Calculated properties

Calculations on Au8In2Bi [P-1] (-1.6% biaxial strain in the (100) plane) with r2SCAN yield a N(E) within ~0.4 eV of EF of 0.309 states/eV per atom.

With SOGGA, we obtain for HgSn2PbTe4 [P2/m] a N(E) within ~0.4 eV of EF of 0.375 states/eV per atom.

Calculations on Ru2NiCuAl2 [P4mm] (+0.5% uniaxial strain along [100]) with PBEsol yield a N(E) within ~0.4 eV of EF of 0.853 states/eV per atom, an E_strain of 0.134 meV atom⁻¹ and a stress along the uniaxial loading direction (positive for tension) of 0.688 GPa.

Calculations on In4CuNi7 [P-6m2] with r2SCAN+rVV10 yield a N(E) within ~0.4 eV of EF of 0.666 states/eV per atom.

Calculations on InPdV2Nb2 [Cmm2] with r2SCAN-L yield a N(E) within ~0.4 eV of EF of 0.827 states/eV per atom.

Calculations on AlAuAg [Cmcm] with TM yield a N(E) within ~0.4 eV of EF of 0.245 states/eV per atom.

With LDA, we obtain for AlIrZrBe [P-43m] a N(E) within ~0.4 eV of EF of 0.543 states/eV per atom.

Calculations on Sn2Si5C4Ge3 [R3m] (at 1 GPa) with PBEsol yield a N(E) within ~0.4 eV of EF of 0.214 states/eV per atom.

Experiment gives InAg2Ce (Fm-3m) an ordered moment of 0.95 μB (L21 Heusler, for Ce, 2 K, neutron diffraction). Calculations on InAg2Ce Heusler compound with LDA yield a N(E) within ~0.4 eV of EF of 2.630 states/eV per atom, a spin polarization P close to the Fermi level of 40.57 % and a largest on-site spin moment of 0.496 μB.

Calculations on CoCu4 [P42/m] (on the lattice of PdCu4) with PBEsol yield a N(E) within ~0.4 eV of EF of 0.770 states/eV per atom, a spin polarization P close to the Fermi level of -57.75 % and a largest on-site spin moment of 1.482 μB.

Calculations on ordered NbS0.5Se0.5Te [P3m1] (ordered, space group P3m1, 4% unlike pairs) with r2SCAN+D3(BJ) yield a N(E) within ~0.4 eV of EF of 0.764 states/eV per atom and a ΔE relative to the P3m1 ordered structure (8% unlike pairs) of 13.89 meV atom⁻¹.

With MS0, we obtain for Zr3TiSb2As2 [P-3m1] (P3m1 order with 5% unlike pairs) (remark: doubtful: a label or description may not fit the structure that was computed) a N(E) within ~0.4 eV of EF of 0.357 states/eV per atom.

With HSE06, we obtain for Al3AgNiCo [I4/mmm] (ordered, space group I4/mmm, 80% unlike pairs) a N(E) within ~0.4 eV of EF of 0.357 states/eV per atom.

With LDA, we obtain for Ag2Sb2MnSe6 [C2/m] a N(E) within ~0.4 eV of EF of 0.394 states/eV per atom, a spin polarization P close to the Fermi level of 41.48 % and a largest on-site spin moment of 3.644 μB.

With PBEsol, we obtain for Fe2Co7Pd3 [Cm] a N(E) within ~0.4 eV of EF of 1.013 states/eV per atom, a spin polarization P close to the Fermi level of -58.15 % and a largest on-site spin moment of 2.761 μB.

With HSE06, we obtain for TiCu2Zn [P4/mmm] a N(E) within ~0.4 eV of EF of 0.590 states/eV per atom.